DFT results

organosilicate glass (SiCOH) with two methyl groups to three Si (modelled as Si27C18O45H54), reaction Si-CH3 + HF → Si-F + CH4 of one molecule with one Si-CH3 bond, at one 1.84 Å bond picked for a low product, with the attacked Si bonded to 3 O and 1 C, and the leaving C to 3 H and 1 Si at angles of 107°, 112° and 113° to the bond; r2SCAN on r2SCAN+rVV10 geometries (remark: barely checked against measurements; the glass is a bond-switching model; probably about 0.2 eV too low, to judge by coupled cluster on molecules); transition-state energy relative to the gas-phase molecule and pristine glass: 1.51 eV; E_act with respect to the molecule's most favorable state next to the bond: 1.68 eV
Si(100) (2×1) reconstructed surface with every dimer atom capped by one H, tetrakis(ethylmethylamido)hafnium adsorbed, 1.18 nm² cell, gas at 10 Pa; transition-state theory on ωB97M-V//r2SCAN+rVV10 (remark: not checked against measurements); lg θ_eq for molecular adsorption at 250 °C, with no reactions considered: -6.9
gas-phase reaction MnCp2 + HF → MnCpF + CpH; ωB97M(2)//PBE0-D3(BJ) (remark: not checked against measurements; a ground state's spin is unsure); ΔrH(298 K): -10.3 kJ/mol
F absorbed interstitially just under the Si-terminated (111) surface of TiSi2 (C54), axes a < b < c, 1.5 F atoms/nm², most stable site 2.15 to 4.3 Å deep; rev-vdW-DF2 (remark: the clean surface is partly reconstructed; a host atom moved far off its site); perpendicular height of fluorine measured from the outermost atoms of the clean surface: -3.94 angstrom; shortest F–Ti distance: 2.03 angstrom; shortest F–Si distance: 2.04 angstrom; net charge on fluorine (Bader partitioning): -0.88 e